DFT results

Ba₂Ni₃N₂ [Aea2, #41] | r²SCAN | volume: 19.3 Å^3/atom
orthorhombic platinum monogermanide(010) surface | r²SCAN (remark: on (010), next to Pt) | dissociative adsorption barrier of gas-phase CH₄ (r2SCAN): 1.453 eV | kinetic barrier to dissociation of surface-bound CH₄ with the r2SCAN meta-GGA: 1.51 eV | ETS for CH₄ dissociation in r2SCAN: 1.45 eV | dissociative chemisorption energy of CH₄ with fragments on neighbouring sites at the r²SCAN level: 1.12 eV